Computed values

When aqueous [Pd(NH3)2(H2O)2]²⁺ (square planar, singlet) is calculated with ωB97M-V/SMD//B3LYP-D4 with no outer waters, the lowest Wiberg bond order from Pd to ammonia is 0.47, the highest Wiberg bond order from Pd to ammonia is 0.48 and the Pd–O(H2O) WBI is 0.25.